DFT results

N-doped 3C-SiC (F-43m) with 6.25% of the C sites substituted (3.0×10²¹ cm⁻³), neutral dopants arranged periodically, fixed undoped r2SCAN cell, without spin-orbit interaction
functional: LAK on r²SCAN geometries
remark: the same calculation in HSE06 missed its lab check; the Fermi level is uncertain
Fermi level above the valence band edge: 3.031 eV